formula  functional  d_min(adatom–Ir) at the lowest-energy adsorption site [Å]  perpendicular height over the clean surface's highest atom, in the most favorable site [Å]  Bader charge at the most stable site [e]  adatom spin moment magnitude (Hirshfeld) at the preferred adsorption site [μB]
isolated H adatom on Ir(100)  r2SCAN+rVV10  1.79  1.19  -0.15  0.00